First-principles data

| formula | symmetry | system | functional | remark | formation energy relative to the most stable W site in the extreme Ni-rich limit, where a native defect has zero formation energy [eV] |
|---|---|---|---|---|---|
| NiSi2 | Fm-3m | W_i defect | r2SCAN | not checked against measurements; the real crystal may never be dilute in its defects | 0.41 |